Computed values

Crystal	Symmetry	Theory	Remark	Mean electron mass [m_e]
calcium selenide Ca6Se5	C2/m	r²SCAN	doubtful	0.58